r2SCAN+U+rVV10 predicts that the (0001) surface of NiGeO3 (R-3) has an ionization energy of 5.77 eV.